Calculated properties

Calculations on Ta2TiN3 (P6_3/mmc) with PET-MAD-S 1.6 (machine-learned potential) yield a formation energy of -1.32 eV per atom. Calculations on Ti2MoB2 (P4/mbm) with r²SCAN+SOC yield a formation energy of -0.73 eV per atom. Calculations on InBiSe4 (P2/c) with r²SCAN yield a formation energy of -0.32 eV per atom. With HSE06, we obtain for Sr2Au2PAs (P-6m2) a formation energy of -0.99 eV per atom. Calculations on zirconium carbosulfide MAX phase (P6_3/mmc) with PBEsol yield a formation energy of -1.50 eV per atom. Calculations on MnIr3 (P2/m) with PBEsol yield a formation energy of -0.10 eV per atom. With optB88-vdW, we obtain for RhSn2 (I4/mcm) (remark: doubtful: it includes the strain energy of another functional's geometry) a formation energy of -0.35 eV per atom. Calculations on TiPt5 (Cmmm) with PBEsol yield a formation energy of -0.63 eV per atom. With HSE06, we obtain for CaInAlGe2 (P3m1) (remark: doubtful: it includes the strain energy of another functional's geometry) a formation energy of -0.33 eV per atom. Calculations on BSe (boron monoselenide) (R-3m) with RPA@r²SCAN yield a formation energy of -0.29 eV per atom. With HSE06, we obtain for K2CaH3F (Immm) a formation energy of -1.11 eV per atom. Calculations on SrZr2Pt2 (I4/mmm) with r²SCAN yield a formation energy of -0.91 eV per atom.